* hexagonal Ti₂AlO in P6₃/mmc, no. 194: BEEF-vdW density of states within about 0.4 eV of the Fermi level 0.623 states/eV per atom